Experimentally, Tb on SiC (3C) has a Schottky barrier for electrons of 0.35 eV (n-type, as-deposited contact). We ran r²SCAN with HSE06 band edges on 4H-SiC(000-1) covered by Tb (remark: this method failed its lab check; 4f levels left out) and found that its electron barrier is 2.20 eV and its hole barrier is 0.94 eV.
We ran r²SCAN+rVV10 with HSE06 band edges on a Nb2C(201) contact to HfS2(0001) (remark: this method failed a lab check: a barrier's change between two metals on one substrate) and found that its electron barrier is 0.22 eV and its hole barrier is 1.62 eV.
We ran r²SCAN+rVV10 with HSE06 band edges on Pd(001) on ZnAl2O4(001) (spinel structure) and found that its electron barrier is 3.13 eV.
When TaSi2 on Si(001), with segregated B is calculated with r²SCAN with HSE06 band edges (remark: this method failed its lab check), the electron barrier is 0.57 eV and the hole barrier is 0.55 eV.
When ML WSi2N4 supported on TaSe2 is calculated with r²SCAN+rVV10 with HSE06 band edges (remark: this method failed a lab check: a barrier's change between two contacts, against spectra), the electron barrier is 2.321 eV and the hole barrier is 0.374 eV.
When a cubic TaN(100) contact to Cs2TeBr6(100) is calculated with r²SCAN+rVV10 with HSE06 band edges (remark: this method failed a lab check: a barrier's change between two metals on one substrate), the electron barrier is 0.88 eV and the hole barrier is 1.56 eV.
When an Ir(111) contact to NiF2(101) is calculated with r²SCAN+rVV10 with HSE06 band edges (remark: this method failed a lab check: a barrier's change between two metals on one substrate), the electron barrier is 3.04 eV and the hole barrier is 2.95 eV.
We ran r²SCAN+rVV10 with HSE06 band edges on P-3m1 Ag2F(01-11) on R-3m RbNdS2(10-14) (remark: this method failed a lab check: a barrier's change between two metals on one substrate; 4f levels left out) and found that its electron barrier is 1.48 eV and its hole barrier is 1.59 eV.
When ML PdSe2 supported on Ta(110) is calculated with r²SCAN+rVV10 with HSE06 band edges (remark: the sheet didn't stay whole; this method failed a lab check: a barrier's change between two contacts, against spectra), the electron barrier is 1.051 eV and the hole barrier is 1.194 eV.
We ran r²SCAN with hybrid band edges on a ML WS2 channel with a Si0.8Al0.2O1.9 dielectric (remark: a learned potential made the glass; this method failed its lab check) and found that its electron barrier is 2.526 eV and its hole barrier is 4.361 eV.
We ran r²SCAN+rVV10 with HSE06 band edges on ML GaS supported on W(110) (remark: this method failed a lab check: a barrier's change between two contacts, against spectra) and found that its electron barrier is 0.727 eV and its hole barrier is 2.547 eV.
When CuZn(110) deposited on B-type pentoxide-type Nb2O5(100) is calculated with r²SCAN+rVV10 with HSE06 band edges, the electron barrier is 0.37 eV.